Within PBEsol (partly with r2SCAN force constants) + T-matrix and Boltzmann transport, interstitial Fe in α-Al2O3 in R-3c (charge +2, no free-carrier scattering, averaged over directions) (remark: the same calculation in r2SCAN missed its lab check on dopants that give free carriers; the defect's scattering is probably a little low) is found to have a threshold defect concentration (lowering the lattice thermal conductivity at 300 K by 10%) of 3.7e+19 cm⁻³ and a threshold defect concentration (lowering the lattice thermal conductivity at 300 K by 50%) of 6e+20 cm⁻³.

gas-phase HfCl4⁺ production via e⁻ + HfCl4(AsH3) → HfCl4⁺ + AsH3 + 2e⁻ was studied in ωB97M-V//ωB97X-D3(BJ) (remark: not checked against measurements), where its thermochemical threshold energy at 0 K equals 11.69 eV.

tetragonal (P42/nmc) ZrO2:Ca with Ca at a cation-site fraction of 3.12% and compensating V_O at an O-site fraction of 1.56% (ε_xx = ε_yy = -3% referred to the polar phase's (001) plane, this phase's own lowest-energy orientation, one SQS realization, Zr31CaO63) was studied in DFT-PBEsol (remark: not checked against measurements), where its computed band gap (counting any defect levels) equals 3.8 eV.

the loss of one H atom from adsorbed CHOH to the Cu(111) surface, leaving COH* and H* was studied in harmonic transition-state theory on rev-vdW-DF2 (remark: this method missed its lab check on barriers), where its log10 of the forward rate constant in s⁻¹ (200 °C) equals 6.5, its log10 of the forward rate constant in s⁻¹ (300 °C) equals 7.7, its log10 of the forward rate constant in s⁻¹ (400 °C) equals 8.5 and its log10 of the backward rate constant in s⁻¹ (300 °C, per site at unit coverages) equals 8.1.

A C atom (bonded to O, and to 3 Mo of the surface) of intact adsorbed CO on bare Mo(110) (coverage 0.89 per nm²) was studied in PBEsol ΔSCF on r2SCAN+rVV10 geometries, where its core-level C 1s binding energy (from the Fermi level, calibrated to one measured line) equals 284.81 eV.

The band of the O-H stretch of hydrogen-bonded OH bonded to two Hf (one mode per cell) at the reacting site before the step O-H* + SiMe2(NMe2)2 → O-SiMe2(NMe2)* + HNMe2 on hydroxyl-terminated monoclinic HfO2(-111) with 2.3 terminal and 2.3 bridged OH per nm² (in-plane cell area of 1.3 nm²) was studied in DFT-PBEsol (remark: such values missed their lab check in r2SCAN+rVV10), where its harmonic wavenumber equals 2687 cm-1.

A Zn atom (bonded to 4 O; 2.87 Å from the defect) at interstitial H (charge +1; as a hydroxyl; nearest metals Zn at 2.5 Å, Ga at 2.6 Å, In at 2.6 Å, Zn at 2.9 Å and In at 3.1 Å) in InGaZnO4 (amorphous, quench rate = 270 K/ps) was studied in HSE06 on r2SCAN geometries (remark: such values missed their lab check; a learned potential made the glass), where its quadrupole coupling C_Q of ⁶⁷Zn equals 32.5 MHz.

CHCCHCHC adsorbed on Al-terminated γ-TiAl(110) was studied in RPBE//rev-vdW-DF2 (remark: the same calculation in rev-vdW-DF2 missed its lab check), where its formation energy (against CH4(g) and H2(g)) equals 6.93 eV.